First-principles data

r2SCAN+rVV10 shifted to the HSE06 gap run on Ba2GdGaS5 [P-1] finished: refractive index n (λ → ∞) = 2.26, electronic contribution to the dielectric constant = 5.12, real refractive index (589 nm) = 2.36, birefringence in the long-wavelength limit = 0.051, Δn at 589 nm = 0.059, ν_d = 18
r2SCAN run on MnSr5N5 [C2/m] finished: electron count per formula unit in the interstitial region = 0.33
r2SCAN+rVV10 run on Ba2Te2Se5 [Imma] finished: density of states at the Fermi level with spin-orbit coupling = 0.22 per eV per atom
r2SCAN run on SrCo4As12 [Im-3] finished: normalized volume derivative of the magnetic moment, (V/M)(dM/dV) = 1.53, B = 113 GPa
r2SCAN run on thulium nickel borocarbide [I4/mmm] finished: plasma frequency ω_p = 4.78 eV, Fermi velocity v_F (rms) = 4.02 ×10⁵ m/s, ρλ = 9.81 ×10⁻¹⁶ Ω m², smallest principal plasma frequency = 4.53 eV, plasma frequency along the direction where it is highest = 4.90 eV, best-axis ρλ = 9.53 ×10⁻¹⁶ Ω m²
r2SCAN+rVV10 run on Pa3LiK3Se8 [R-3m] finished: minimum Pa–Se interatomic distance = 2.84 angstrom, minimum Li–Se interatomic distance = 2.93 angstrom, minimum K–Se interatomic distance = 3.24 angstrom
r2SCAN run on Ir2VTaCa [I-4m2] finished: calculated bandgap = 0.00 eV
r2SCAN run on Ni2La3Si4 [C2/m] finished: volume-normalised absorption cross-section of a small spherical particle in water over 400–700 nm = 16 μm²/μm³, volume-normalised absorption cross-section of a small spherical particle in water over 700–1350 nm = 7.8 μm²/μm³
r2SCAN run on YAg2F6 [C2/m] finished: electron effective mass m* = 19.00 m0
r2SCAN+U run on V2ScSr3O9 [P-3m1] finished: ratio of bulk to shear moduli (K/G) = 1.77, speed of longitudinal sound waves = 7.72 km/s, sound velocity v_T (shear mode) = 4.39 km/s, average sound velocity = 4.88 km/s, Debye temperature = 635 K, minimum phonon thermal conductivity = 1.8 W/(m K)
r2SCAN run on Mn4LaSb12 [Im-3] finished: Mn spin moment magnitude (with SOC) = 3.53 μ_B
r2SCAN shifted to the HSE06 gap run on LaCuO3 [Pm-3m] finished: coefficient of direct absorption for 589 nm light = 0.00 per μm, photovoltaic efficiency limit of a 0.5 μm film from direct optical transitions = 10.6 %
r2SCAN run on CuNa3O2 [Ibam] finished: electron m* (∥ a) = 0.71 m0, electron effective mass along b = 0.83 m0, electron effective mass m_e* along the c direction = 0.84 m0
HSE06 run on Bi2SbS4Br [C2/m] finished: calculated bandgap = 0.61 eV
r2SCAN run on Zn3(VO)2(PO4)4 [Fmm2] finished: average net Bader charge per Zn atom = 1.46 e, average net Bader charge per V atom = 2.34 e, average net Bader charge per P atom = 3.89 e, average net Bader charge per O atom = -1.37 e
r2SCAN+U run on Cr2NiCuO8 [C2/m] finished: effective mass of holes in the c direction = 1.8 m0, effective hole mass parallel to b = 3.9 m0, hole effective mass perpendicular to the bc plane = 20 m0
r2SCAN run on Rb2N2F [C2/m] finished: net magnetic moment μ = 0.00 μ_B/atom
HSE06 run on Sr4SiAs4 [P42/nmc] finished: calculated bandgap = 0.98 eV
r2SCAN run on PbBaBr2F2 [P4mm] finished: average net Bader charge per Ba atom = 1.64 e, average net Bader charge per Pb atom = 1.47 e, average net Bader charge per Br atom = -0.72 e, average net Bader charge per F atom = -0.83 e
HSE06 run on NbLiRb2S4 [P-1] finished: calculated min. direct gap = 3.30 eV, calculated SOC-corrected band gap = 3.25 eV
r2SCAN shifted to the HSE06 gap run on U2PaRb3O9 [P-3m1] finished: absorption threshold for vertical transitions at α = 1 μm⁻¹ = 5.80 eV, calculated onset energy in excess of the band gap E_g = 1.92 eV, absorption threshold for vertical transitions at α = 10 μm⁻¹ = 5.84 eV, coefficient of direct absorption for 589 nm light = 0.00 per μm, photovoltaic efficiency limit of a 0.5 μm film from direct optical transitions = 0.0 %
r2SCAN run on Ga3MgY4 [P4/mmm] finished: plasma frequency ω_p = 3.46 eV, Fermi velocity v_F (rms) = 4.38 ×10⁵ m/s, ρλ = 20.3 ×10⁻¹⁶ Ω m², smallest principal plasma frequency = 3.44 eV, plasma frequency along the direction where it is highest = 3.51 eV, best-axis ρλ = 19.7 ×10⁻¹⁶ Ω m²
r2SCAN run on Y8C3OSe4 [R-3m] finished: volume per atom = 19.7 A^3/atom
r2SCAN run on InTiSc [Cmcm] finished: maximum spin moment within an atomic sphere = 1.13 μ_B